Simulation summary

With GGA-PBEsol, we obtain for La4Ti3O12 [R-3] (+2.25% biaxial strain in the (0001) plane, other dimensions held) an energy difference ΔE with respect to the unstrained lattice of 15.37 meV/atom and a mean in-plane normal stress in the tension-positive convention of 8.645 GPa.
Calculations on Mg2Cd2S3Se [No. 156] with GLLB-SC yield an orientationally averaged effective hole mass (harmonic average) of 0.527 m_0.
Calculations on Ga5NAs4 [No. 82] with HISS yield a theoretical minimum direct band gap of 1.776 eV, an orientationally averaged effective hole mass (harmonic average) of 0.231 m_0, a G_VRH of 61.13 GPa, a VRH Young's modulus of 151.3 GPa, a c11 of 165.6 GPa and a c12 of 54.03 GPa.
With rVV10, we obtain for Nb4TeS7 [No. 156] a cell volume per atom of 21.1 Å³/atom.